When H at the Σ3 (111)[1-10] symmetric tilt grain boundary of bcc Mo (one impurity atom per 0.69 nm²) is calculated with r2SCAN meta-GGA (remark: not checked against measurements), the surface segregation energy from an interstitial site in bulk Mo, solute at its most stable site on either fracture surface (negative if bound) is -1.24 eV.